DFT results

At the DFT (r2SCAN) level, GaAl7As4Sb4 (space group R3m) shows a unit cell dimension a of 4.187 Å and a c lattice constant of 82.27 Å.
At the r²SCAN+D3(BJ) level, orthorhombic NbV₃S₈ (space group Imm2, no. 44) shows a mean bond length at the V site for 6-fold coordination of 2.370 Å.